Simulation summary

I4/mcm W5Si3(110)/Fm-3m Al(111) interface | r2SCAN+rVV10 | work of separation per unit area: 3.54 J/m2 | minimum atom–atom distance between film and substrate: 2.62 Å | contact potential difference Φ(W5Si3) − Φ(Al): 0.521 eV
MgI2/SiH heterobilayer | r2SCAN+rVV10 with HSE06 band edges (remark: this method failed a lab check: barrier for holes) | valence band step from MgI2 to SiH: 1.19 eV
P63/mmc Ti2AlC(0001)/Pm-3m RbAu(110) interface | r2SCAN+rVV10 | minimum atom–atom distance between film and substrate: 2.61 Å | interface dipole (ID): 2.41 eV
R-3m Sr2NI(0001) covered by P63mc InN(10-10) | r2SCAN+rVV10 with HSE06 band edges | valence band step from Sr2NI to InN: 0.795 eV | conduction band step from Sr2NI to InN: -1.32 eV